At the r2SCAN level, CaLaNb2O6 (R32) shows a theoretical bandgap of 0.00 eV.
At the r2SCAN level, lutetium silver oxide (Lu<sub>3</sub>AgO<sub>6</sub>) (P-1, no. 2) shows a theoretical direct gap E<sub>g</sub>,dir of 1.248 eV.